DFT results

V6PN2 [P-31m], P-31m order with 33% unlike pairs
functional: MS2
remark: doubtful: it includes the strain energy of another functional's geometry
total energy with respect to the P312-ordered phase: -15.41 meV/atom